DFT results

We ran r²SCAN on Pd migration by the interstitial mechanism in cubic BAs (space group F-43m) (path: the lowest for long-range travel, charge 0) (remark: not checked against measurements) and found that its E_mig is 1.06 eV, its activation volume for migration (positive when the barrier increases with pressure) is -1.0 Å³, its slope of migration energy vs. tensile biaxial strain in the (001) plane is 14 meV/%, its lower limit over orientations of the slope of hopping barrier versus tensile strain, uniaxial loading along [110] is -18 meV/% and its maximum strain derivative of the migration barrier over orientations, uniaxial stress along [110] (tensile strain positive) is 33 meV/%.

When diffusion of the Ti vacancy along the (113) twin boundary in C54 TiSi2 (with a the shortest axis and c the longest) is calculated with r²SCAN (remark: not checked against measurements; may depend on the cell's width), the in-plane diffusion barrier ⊥ [1-10] is 2.60 eV, the minimum migration barrier over directions, relative to the bulk value is -1.29 eV and the migration barrier in the easiest direction minus the bulk's, plus the segregation energy is -2.89 eV.

When diffusion of the pair of substitutional Ru and a vacancy on Al sites along the Σ3 (112)[1-10] symmetric tilt grain boundary in CsCl-type IrAl is calculated with GGA-PBEsol (remark: not checked against measurements; the defect's lowest form includes an antisite, and might come apart; a path might leave an antisite behind; not relaxed in its magnetic state), the ΔEm ([1-10]) is 2.40 eV.

We ran optB86b-vdW on r2SCAN geometries on Au migration by the vacancy mechanism in IrSi (space group Pnma) (on Ir's site, paired with a vacancy of Ir, axes b < a < c) (remark: not checked against measurements; an upper bound; activation energies built on it missed their lab check) and found that its migration barrier Em (∥ [010]) is 2.86 eV, its upper limit of the migration energy within the (001) plane is 3.06 eV, its upper bound on the migration barrier for three-dimensional diffusion is 3.06 eV and its energy of the highest solute–vacancy exchange transition state above the lowest-energy solute–vacancy pair is 2.64 eV.

When Pd migration by the vacancy mechanism in Ru2Al3 (space group I4/mmm) (on Ru's site, paired with a vacancy of Ru) is calculated with optB86b-vdW on r2SCAN geometries (remark: not checked against measurements; an upper bound; activation energies built on it missed their lab check), the activation energy for migration within the (001) plane is 3.20 eV, the upper bound on the migration barrier for three-dimensional diffusion is 6.44 eV and the energy of the highest solute–vacancy exchange transition state above the lowest-energy solute–vacancy pair is 2.47 eV.

When migration of the Ni(Ti)–V(Ti) pair in Ti2CN (space group I4_1/amd) (an ordered alloy) is calculated with HSE06 on r2SCAN geometries (remark: not checked against measurements; a hybrid on so coarse a k-mesh is unreliable in a metal; activation energies built on it missed their lab check), the migration barrier Em (∥ [010]) is 3.75 eV.

We ran r²SCAN on vacancy-mediated Mg diffusion in PtAl2 (space group Fm-3m) (on Al's site, paired with a vacancy of Al) (remark: not checked against measurements; activation energies built on it missed their lab check) and found that its Em (3D) is 0.99 eV and its energy of the highest solute–vacancy exchange transition state above the lowest-energy solute–vacancy pair is 0.46 eV.

We ran RPBE on Mo_ads on the Mo/Si-terminated (103) surface of MoSi2 (C11b) (ideal cut) (remark: the same calculation in r2SCAN missed its lab check on pure metals' adatoms; its lowest form is Mo on Si's site plus Si adatom; a lower path may exist; this ideal face wouldn't be stable in equilibrium) and found that its migration energy Em for motion across [010] is 1.40 eV and its TS energy across [010] relative to the unreconstructed defect is 0.63 eV.

We ran RPBE on r2SCAN geometries on Fe migration by the vacancy mechanism in RhSi (space group Pnma) (on Rh's site, paired with a vacancy of Rh, axes b < a < c) (remark: not checked against measurements; an upper bound; activation energies built on it missed their lab check) and found that its migration barrier Em (∥ [010]) is 2.43 eV, its upper limit of the migration energy within the (001) plane is 2.56 eV, its upper bound on the migration barrier for three-dimensional diffusion is 2.96 eV and its energy of the highest solute–vacancy exchange transition state above the lowest-energy solute–vacancy pair is 2.37 eV.

We ran optB86b-vdW on r2SCAN geometries on vacancy-mediated Be diffusion in RuTi (space group Pm-3m) (on Ru's site, paired with a vacancy of Ru) (remark: not checked against measurements; a structure wasn't relaxed in its final electronic state; an upper bound; activation energies built on it missed their lab check) and found that its Em (3D) is 3.77 eV.

When Mg(i) migration in ZrC (space group Fm-3m) is calculated with optB86b-vdW on r2SCAN geometries (remark: not checked against measurements), the Em (3D) is 1.48 eV and the highest saddle-point energy along the Mg diffusion path relative to bulk Mg is 8.34 eV.

We ran RPBE on r2SCAN geometries on Sn(i) migration in WN (space group Pm-3m) (remark: not checked against measurements; a lower path may be missing) and found that its Em (3D) is 5.12 eV and its highest saddle-point energy along the Sn diffusion path relative to bulk Sn is 10.00 eV.

When vacancy-mediated Ca diffusion in Pd2Si (space group P-62m) (on Pd's site, paired with a vacancy of Pd) is calculated with RPBE on r2SCAN geometries (remark: not checked against measurements; activation energies built on it missed their lab check), the activation energy for migration within the (001) plane is 1.01 eV, the upper bound on the migration barrier for three-dimensional diffusion is 2.12 eV and the energy of the highest solute–vacancy exchange transition state above the lowest-energy solute–vacancy pair is 0.39 eV.

When diffusion of the pair of substitutional Si and a vacancy on Al sites along the coincidence interface of Al3Sc(111) with Ti-terminated TiN(111) (matched at 1:4 surface cells, rotated by 0°, TiN strained by -3.4% and -3.4%) is calculated with RPBE (remark: the same calculation in r2SCAN missed its lab check; an idealized interface), the ΔEm ([10-1]) is 1.29 eV, the ΔEm ([-12-1]) is 1.29 eV, the minimum migration barrier over directions, relative to the bulk value is 0.30 eV and the migration barrier in the easiest direction minus the bulk's, plus the segregation energy is 0.07 eV.

We ran RPBE on diffusion of the pair of substitutional Si and a vacancy on Ta sites along the (11-21) twin boundary in WC-type TaN (remark: not checked against measurements) and found that its ΔEm ([1-100]) is 2.78 eV and its ΔEm ([11-2-6]) is 2.78 eV.

We ran r²SCAN on diffusion of the pair of substitutional S and a vacancy on Si sites along the coincidence interface of tetragonal MoSi2(110) with N-terminated WC-type TaN(0001) (matched at 4:9 surface cells, rotated by 0.1°, TaN strained by 2.8% and 2.5%) (remark: this method missed its lab check; an idealized interface) and found that its ΔEm ([-111]) is 2.37 eV, its in-plane diffusion barrier ⊥ [-111] is 2.37 eV, its minimum migration barrier over directions, relative to the bulk value is 1.22 eV and its migration barrier in the easiest direction minus the bulk's, plus the segregation energy is -0.16 eV.